DFT results

the aqueous cleavage of the Si-N bond of Si(OH)2-NH in the ring Si(OH)2NH(SiH2NH)3 (a cluster model of silicon nitride) by F⁻ (associative alternative to the lowest reaction path identified, at 1 M etchant with 3 more explicit waters) was studied in ωB97M-V/SMD//B3LYP-D4 (remark: this method missed its lab check; ωB97M-V's Si-N barriers are far below those from measured etch rates), where its Gibbs energy barrier at 25 °C (largest rise from the reactants or any minimum reached first) equals 80.4 kJ/mol.

Within ωB97M-V//ωB97X-D3(BJ), the electron-induced dipolar dissociation of gaseous GeCl2Br2 into Cl⁻ and GeClBr2⁺ (remark: not checked against measurements) is found to have a thermochemical threshold energy at 0 K of 8.33 eV.

the third intermediate in the aqueous cleavage of the Si-O bond of SiF3-OSO2OH (a cluster model of SiO2 in sulfuric acid) by F⁻ (3 further explicit waters, etchant at 1 mol/L, associative path; at this point: adduct) was studied in B3LYP-D4/C-PCM, where its Si-O distance (bond to the leaving group) equals 1.969 Å.

perovskite SrTiO3:Ba (1 Ba_Sr per 4 f.u.) ((001) film at +2% biaxial strain, space group Pmm2, pseudocubic axes a ≤ b) was studied in r²SCAN+rVV10 (remark: this method missed its lab check; functionals give different space groups; for one orientation of the dopants; the cell is polar, so this may be a frozen ferroelectric's response; r2SCAN+rVV10 missed a lab check of how strain shifts anatase's soft mode; omits the quantum motion that keeps real SrTiO3 non-polar), where its soft-mode frequency along a equals 117 cm-1, its soft-mode frequency along b equals 117 cm-1, its soft-mode frequency along c equals 132 cm-1, its soft-mode share of the ionic permittivity along a equals 0.18, its soft-mode share of the ionic permittivity along b equals 0.18 and its soft-mode share of the ionic permittivity along c equals 0.23.

Within transition-state theory on optB88-vdW//r²SCAN+rVV10 (no better than guessing on published processes), the initial uptake of tetrakis(dimethylamido)hafnium after the inhibitor iodoethane (100 Pa; a full layer wherever it stays) on pristine W(110) compared with an amorphous Si3N4 surface carrying 4.3 NH2 and 4.3 NH groups per nm² (precursor pressure of 10 Pa) (remark: r2SCAN+rVV10 missed its lab check on sticking probabilities; first steps on ideal surfaces, not a film's selectivity; one patch of a glass that a learned potential made; the limits are for a further step that takes 1 s or no time; the slab has a lower form; this approach missed its lab check on selectivity; uptake on W(110) may be too high) is found to have a lower limit of log10 of the uptake rate on W(110) over that on Si3N4 (150 °C) of -12.0 and a upper limit of log10 of the uptake rate on W(110) over that on Si3N4 (150 °C) of -10.7.

rutile-phase TiO2 containing 4 Al in place of Ti and 2 vacant O sites per 8 formula units (most stable ordering identified (P1), optimized at zero stress, undistorted rutile axes labeled so that a ≤ b) was studied in LDA (remark: not checked against measurements; the rutile cell is probably only metastable), where its lattice constant a equals 4.453 Å, its lattice constant b equals 4.481 Å, its lattice constant c equals 2.918 Å, its volume per formula unit equals 29.11 Å³ and its largest deviation of a cell angle from 90° equals 0.5 degrees.

An In atom (bonded to 6 O; 3.62 Å from the defect) at an O vacancy (charge 0; the missing O was bonded to 4 Zn; nearest metals Zn at 1.6 Å, Zn at 1.7 Å, Zn at 1.8 Å, Zn at 1.9 Å and Zn at 2.7 Å) in amorphous In-Ga-Zn-O (In:Ga:Zn = 1:3:6) was studied in HSE06 on r²SCAN geometries (remark: such values missed their lab check, which had only other elements; a learned potential made the glass), where its quadrupole coupling C_Q of ¹¹⁵In equals -125 MHz.

an isolated neutral V–Bi atom pair (different orbitals for different spins, lowest state found) was studied in scalar-relativistic r²SCAN, where its net number of unpaired spins (0.8 Å apart) equals 0.00, its net number of unpaired spins (0.9 Å apart) equals 0.00, its net number of unpaired spins (1 Å apart) equals 0.00, its net number of unpaired spins (1.1 Å apart) equals 0.00, its net number of unpaired spins (1.2 Å apart) equals 4 and its net number of unpaired spins (1.3 Å apart) equals 4.

Within ωB97M-V/SMD//B3LYP-D4 with no outer waters, aqueous [MnCl(OH)(H2O)4] (octahedral, sextet) (remark: a structure keeps a stray imaginary mode) is found to have a HOMO energy of -8.475 eV, a LUMO energy (may be a diffuse state) of 0.474 eV, a continuum solvation energy of -155.5 kJ/mol and a dipole moment of 12.58 D.

holes self-trapped as a peroxide in the +2 charge state in amorphous indium gallium oxide (In:Ga atomic ratio 3:1) (on atoms no more than a few Å from an O site at the VB top that originally had 2.02 Å, 2.05 Å and 2.10 Å bonds to In) was studied in DD-PBE0 (remark: a learned potential made the glass; not checked against measurements, and a related check on crystals missed; one site in one model), where its transition level below conduction band (+2/0) equals 1.69 eV and its transition level above valence band (+2/0) equals 1.41 eV.

The reaction P=O + HF → P(F)-OH of one molecule with one P=O bond in Si32P4O74 model of phosphosilicate glass with one phosphorus atom per eight silicon atoms (at one 1.45 Å bond picked for a low product, with the attacked P bonded to 4 O, and the double bond's O to 1 P, at the transition state) was studied in r²SCAN+rVV10 (remark: the glass is a bond-switching model), where its imaginary wavenumber with the rest of the glass held still equals 400 cm-1, its distance from the attacked P to the double bond's O equals 1.54 Å, its distance from the attacked P to the molecule's F equals 2.21 Å, its distance from the molecule's F to the transferred H equals 1.39 Å and its distance from the double bond's O to the transferred H equals 1.06 Å.

the gas-phase dissociation InCl(NMe3)⁺ → In(NMe3) + Cl⁺ was studied in ωB97M-V//ωB97X-D3(BJ) (remark: not checked against measurements), where its dissociation energy at 0 K equals 9.84 eV.

Within RPBE//r²SCAN+rVV10, the reaction Cl(g) → Cl(surface) on initially clean Cu(110) after adsorption of 2.8 Cl atoms per nm² (surface area of 0.72 nm² per cell) (remark: r2SCAN+rVV10 missed its lab check) is found to have a mean reaction energy (from zero up to this coverage) of -3.13 eV.

Within r²SCAN+rVV10, the reaction EtI → C2H5* + I* (EtI = iodoethane) on bare W(110) slab (A = 1.13 nm² per cell) (remark: this method missed its lab check on barriers) is found to have an activation barrier (from the adsorbed state) of 0.19 eV and a transition-state energy (relative to the separated reactants) of -1.36 eV.

Within r²SCAN, molybdenum (Im-3m, No. 229) (uniaxial strain ε_zz, z ⊥ (100), ε_xx = ε_yy = ε_xy = 0) (remark: past the first instability in r2SCAN) is found to have a volume change (at 12% tensile strain) of 12.0 %, a volume change (at 15% tensile strain) of 15.0 %, a volume change (at 18% tensile strain) of 18.0 %, a volume change (at 21% tensile strain) of 21.0 %, a volume change (at 24% tensile strain) of 24.0 % and a volume change (at 27% tensile strain) of 27.0 %.

Within RPBE + dilute-defect thermodynamics, the V_{Al} defect in Al3Y (P63/mmc, No. 194) (remark: not checked against measurements) is found to have an effective formation energy at low temperature (stoichiometric crystal) of 1.46 eV.